## BiHgKBr3Cl3 (#1)
DFT (LDA) results
remark: doubtful
hole mass (harmonic mean over directions): 2.752 m_e

## Ti2SiC (#123), -0.5% uniaxial strain along [100]
MS1 results
calculated band gap: 0.00 eV